Calculated properties

According to DFT (LDA), AgAl (space group Pmmn) has a density of states within about 0.2 eV of the Fermi level of 0.248 states/eV per atom and a mean Fermi velocity of 9.137 10⁵ m/s.